Q: What does LAK on r2SCAN geometries give for an O atom (bonded to 1 In, 1 Ga and 1 Zn; 3.08 Å from the defect) at an O vacancy holding one H (charge +1; as H on metal; the missing O was bonded to 1 In, 1 Ga and 1 Zn; nearest metals Zn at 1.9 Å, In at 2.2 Å, Zn at 2.7 Å, Ga at 2.9 Å and In at 3.2 Å) in amorphous InGaZnO4 of low density (5.24 g/cm³) (remark: such values missed their lab check; a learned potential made the glass)?
A: The ¹⁷O quadrupolar coupling constant C_Q is 4.64 MHz.